DFT results

optB88-vdW//r2SCAN+rVV10 predicts that the reaction [C5H7O2]* + Mo(NtBu)2(NMe2)2 → NMe2* + [C5H7O2]Mo(NtBu)2(NMe2) (Mo(NtBu)2(NMe2)2 = bis(tert-butylimido)bis(dimethylamido)molybdenum) at a full inhibitor layer of acetylacetone (enol) (bound by Hacac + NH2* → C5H7O2* + NH3; 3.4 per nm²), less one molecule per cell, on amorphous Si3N4 film surface with NH2 and NH site densities of 4.3 and 4.3 nm⁻², respectively (supercell area of 1.16 nm²) (remark: not checked against measurements; crowded by its periodic images; from a constrained structure, not a true saddle; its edge-sharing tetrahedra may be unusually reactive; one patch of a glass that a learned potential made; the slab has a lower form) has an activation barrier (from the adsorbed state) of 4.45 eV.
HSE06-D3(BJ)//r2SCAN+rVV10 gives the reaction AsH3 → AsH2* + H* (with the H going to the surface's O, opening one of the surface's Si-O bonds) on amorphous SiO2 with 4.1×10¹⁴ OH/cm² (supercell area of 1.45 nm²) (remark: r2SCAN+rVV10 missed its lab check on barriers; one patch of a glass that a learned potential made; the slab has a lower form) an activation barrier (from the adsorbed state) of 2.24 eV and a transition-state energy (relative to the separated reactants) of 1.71 eV.